Calculated properties

According to r²SCAN+U, MnSnMoO6 in P42nm has an electron effective mass m* of 1.50 mₑ.
According to DFT-r2SCAN, YIrSn2 in Cmcm (remark: metallic, and in good metals electrons carry most of the heat) has a B/G of 2.91, a longitudinal sound velocity v_L of 3.97 km/s, a S-wave velocity V_S of 1.93 km/s, an average sound velocity of 2.17 km/s, a Debye temp. of 231 K and a glass limit of κ_lat of 0.56 W/(m·K).
At the DFT-r2SCAN level, TiV in P21/m, No. 11 shows a n(Ti 3d) per atom summed over filled states of 3.0, a band center ε_3d − E_F of occupied Ti states of -1.31 eV, a n(V 3d) per atom summed over filled states of 3.9 and a band center ε_3d − E_F of occupied V states of -1.56 eV.
At the DFT-r2SCAN level, Ti2FeB2 in P4/mbm, No. 127 shows an E_form of -0.74 eV/atom.
At the DFT-r2SCAN level, Sc6MgSn in P4/mmm, No. 123 shows a real part of the relative permittivity at 633 nm of -3.4 and an imaginary part of the dielectric function at 633 nm of 13.
At the DFT-r2SCAN level, the 99Ru Mössbauer spectrum of Ca2AlRuO6 in C2/m shows a δ(Ru) relative to metallic Ru of 0.06 mm/s, a Ru Mössbauer quadrupole coupling constant e²qQ of 0.05 mm/s, a V_zz(Ru) of 0.62 ×10²¹ V/m² and an asymmetry parameter of the electric field gradient at Ru of 0.92.
At the DFT-r2SCAN level, NbTcP in Pnma, No. 62 shows an interband contribution to ε_2 at 0.5 eV of 60, an interband contribution to ε_2 at 0.75 eV of 49, an interband contribution to ε_2 at 1 eV of 51, an interband contribution to ε_2 at 1.25 eV of 42, an interband contribution to ε_2 at 1.5 eV of 29 and an interband contribution to ε_2 at 2 eV of 27.
At the r²SCAN+rVV10 level, PbGa2NpBr8 in P2/m, No. 10 shows an electron effective mass m* of 21.00 mₑ.
At the DFT-r2SCAN level, V4W3Ru in Pmmm, No. 47 shows a volume of 14.1 Å³ per atom.
According to DFT-r2SCAN, LaRh2Bi2 in P4/nmm has a N(E_F) of 0.58 per eV per atom.
According to DFT-r2SCAN, Ti4SnBiN2 in P-6m2, No. 187 has a real part of the relative permittivity at 633 nm of -3.0 and an imaginary part of the dielectric function at 633 nm of 18.
According to DFT-r2SCAN, Cu2S in P43212, No. 96 has a mean Bader basin volume V_Bader of Cu of 12.5 Å³ and a mean Bader basin volume V_Bader of S of 18.7 Å³.